A surface Zn atom (bonded to 4 O; 1.3 Å below the adsorbate-free surface's top heavy atom; one of 3 alike) beside reacted AlEt3 (split into C4H10Al (on O) and C2H5 (on Zn)) on hydroxyl-terminated wurtzite ZnO(0001) with bridging OH at a surface density of 5.6 nm⁻² (coverage 0.92 per nm²) was studied in HSE06 ΔSCF on r2SCAN+rVV10 geometries (remark: its lab check passed, but had no case like this; the slab has an unscreened polarization field; the slab's own field lowers the top's lines by roughly 0.2 eV against the substrate's; its calibration, in a metal, may not carry over; other products may be lower), where its binding energy Eb of the zinc 2p3/2 level with respect to the vacuum level of the surface without adsorbates (calibrated to one measured line) equals 1024.49 eV.